DFT results

formula; symmetry; case; theory; remark; result
GaN(101̄0) with NH₂ and H coadsorbed on all surface Ga and N sites, respectively (one per site); -; "reaction N-GaMe2* + NH3 + NH3 → N-GaMe(NH2)* + CH4 + NH3 (co-reactant's ligand exchange; following N-H* + GaMe3 → N-GaMe2* + CH4; the grafted Ga is bonded to one N and one NH2 of the surface), calculated in a cell of 0.99 square nanometers"; r2SCAN+rVV10; -; lower bound on the transition state's imaginary frequency 1171 cm-1
4H-SiC; No. 186; interstitial F atom adjacent to a Sc dopant on a Si site (Fᵢ–Sc_Si), 4H polytype, charge -1, spin 1/2, on the quasi-cubic site of Si, about C1 symmetry, nucleus: Si with 4 C at 1.87 to 1.91 Å, 1.89 Å from the atom with the most spin; PBEsol on HSE06 geometries; "this charge is never the stable one; the isotropic part lacks core polarization"; "isotropic ²⁹Si hyperfine coupling a 17.5 MHz; axial ²⁹Si hyperfine coupling b (A∥ = a + 2b) 0.51 MHz"
hexagonal La2O3; P-3m1; Co on La's site, charge +2, spin 3, about Cs symmetry, nucleus: O with 1 Co at 1.84 Å and 3 La at 2.40 Å, 1.84 Å from the atom with the most spin; HSE06; a lower, rearranged state exists; "principal ¹⁷O hyperfine value (smallest in size) -6.69 MHz; principal ¹⁷O hyperfine value (middle in size) -7.00 MHz; principal ¹⁷O hyperfine value (largest in size) -20.3 MHz; core-polarization part of the isotropic ¹⁷O hyperfine coupling 8.22 MHz"
single PtS₂ sheet placed on a single polar sheet of CuBiP₂S₆; -; √3×√3 on 1×1, 30° twist, polar layer lattice-matched by strain, its polarization P directed toward PtS₂, contact at its Cu-side surface; r2SCAN+rVV10; not checked against measurements; "valence band maximum relative to the vacuum above (at 0.47 of the way from Γ to M in the supercell's folded zone) -6.074 eV; share of the valence band maximum on layer 1 from the bottom 89 %; share of the valence band maximum on layer 2 from the bottom 11 %; conduction band minimum relative to the vacuum above (at 0.72 of the way from Γ to K in the supercell's folded zone) -4.626 eV; share of the conduction band minimum on layer 1 from the bottom 4 %; share of the conduction band minimum on layer 2 from the bottom 96 %"
diamond (Fd-3m) with Te on 0.781% of the C sites (1.4×10²¹ cm⁻³); -; periodic array of neutral dopants, at the undoped r2SCAN lattice, site symmetry 3m, no spin-orbit coupling; LAK on r2SCAN geometries; "not checked against measurements; another form is close in energy, and other methods may prefer it"; "theoretical mean energy of the impurity band in the gap (above the valence band edge) 3.93 eV; theoretical bottom of the impurity band in the gap (above the valence band edge) 3.65 eV; theoretical top of the impurity band in the gap (above the valence band edge) 4.10 eV; filling of the impurity band in the gap 100 %; share on Te of the impurity band in the gap 36 %; share on Te's neighbors of the impurity band in the gap 31 %"
clean AlN (112̄0); -; "reaction Mg(C5H5)2(g) → MgC5H5* + C5H5* (dissociative adsorption; MgC5H5 goes to the N atom and C5H5 to the Al atom) at two top atoms that face each other across a trough (bare Al and bare N), cell cross-section 1.07 nm² parallel to the surface"; r2SCAN+rVV10; crowded by its periodic images; zero-point correction to the adsorption energy before reaction 0.01 eV
the reaction CH3CH(CH3)OH* → CH3C(CH3)OH* + H* on Ru(0001) precovered with 2.9 CH2CHCH2 per nm²; -; 1.02 nm² cell; harmonic transition-state theory on rev-vdW-DF2; "this method missed its lab check on clean surfaces' barriers; any barrier to entering the layer is left out; may be too fast, as any rise to the separated fragments isn't counted"; log10 of the reaction probability per collision from the gas (300 °C, if the layer doesn't block it) -6.2
ordered In₀.₂₅Al₀.₇₅As; No. 215; vanadium dopant on an Al site, atomically ordered alloy; r2SCAN with HSE06 band edges; "less sure for a partly filled d or f shell; this method missed its lab check"; "transition level above valence band (+1/0) 0.21 eV; transition level below conduction band (+1/0) 1.94 eV; transition level above valence band (0/-1) 1.62 eV; transition level below conduction band (0/-1) 0.53 eV"
rutile TiO2; P42/mnm; Os on Ti's site, charge -1, spin 1/2, about C2h symmetry, nucleus: O with 3 Ti at 1.92 to 2.03 Å, 4.09 Å from the atom with the most spin, mean of 4 alike; HSE06; -; "principal ¹⁷O hyperfine value (smallest in size) -0.05 MHz; principal ¹⁷O hyperfine value (middle in size) -0.09 MHz; principal ¹⁷O hyperfine value (largest in size) -0.86 MHz; core-polarization part of the isotropic ¹⁷O hyperfine coupling 0.11 MHz"
a 6-layer stack of WS2 in AbA CaC AbA CaC AbA BcB stacking; -; sites lettered from the bottom, anions in capitals; rev-vdW-DF2; "not checked against measurements; this method probably binds layers somewhat too strongly"; interlayer binding energy (per interface) 22.57 meV/Å²
a-In–Ga–Zn–O with cation ratio In:Ga:Zn = 3:1:1; -; O atom (bonded to 1 In, 1 Ga and 2 Zn at 1.87 to 2.30 Å), melt-quench model no. 8, without defects; HSE06 on r2SCAN geometries; "such values missed their lab check; a learned potential made the glass; the sign means little, as η is near 1"; quadrupole coupling C_Q of ¹⁷O -2.01 MHz
a-In–Ga–Zn–O with cation ratio In:Ga:Zn = 3:2:1; -; "H atom (neighbours In at 1.85 Å (which has 5 O), In at 1.87 Å (4 O); nearest O at 2.34 and 2.46 Å) at interstitial H (charge -1; as H on metal; nearest metals In at 1.8 Å, In at 1.9 Å, In at 2.7 Å, In at 3.0 Å and Zn at 3.2 Å)"; r²SCAN; "such values missed their lab check, which had only other elements; a learned potential made the glass; usually not the lowest form at this charge"; "quadrupole coupling C_Q of ²H 0.065 MHz; field-gradient asymmetry η 0.34"
zinc-blende GaAs; -; Si dopant on an As site adjacent to a Ga antisite on the As site (SiAs–GaAs), charge +1, spin 1, about Cs symmetry, nucleus: As with 4 Ga at 2.42 to 2.47 Å, 4.03 Å from the atom with the most spin, mean of 2 alike; DD-PBE0 on HSE06 geometries; the ground state is unsure; net spin on the atom (in its Voronoi cell) 0.056 electrons
Si₂Cl₆* → 2 SiCl₃* step on the Co/Si-terminated CoSi(100) surface at a precoverage of 2.6 CH₂CHCH₂ per nm²; -; 1.17 nm² of surface per periodic cell; harmonic transition-state theory on rev-vdW-DF2; "this method missed its lab check on clean surfaces' barriers; may be too fast, as any rise to the separated fragments isn't counted"; log10 of the reaction probability per collision from the gas (300 °C, if the layer doesn't block it) -4.8
the Σ3 (11-1)/(-1-15)[1-10] asymmetric tilt grain boundary in fcc Cu; -; pulled along its normal at 0 K with the lateral lattice held, 39-site bicrystal 2.5 Å across at its narrowest with boundaries 14 Å apart; PBEsol; "not checked against measurements; the boundary gave way in part first, so it may depend much on the loading steps"; change in the ideal tensile strength from the weaker perfect grain's (that being pulled the same way in its smallest cell) -24.2 %
ordered AlSb₀.₁₂₅As₀.₈₇₅; No. 216; interstitial Cu atom (Cuᵢ), ordered compound, μi set to the pure elements; HSE06; "a lower state may be missing; not checked against measurements"; "formation energy with Fermi level in mid gap 1.00 eV; most stable charge with Fermi level in mid gap 1 e; formation energy with Fermi level at valence band top (charge +1) 0.17 eV"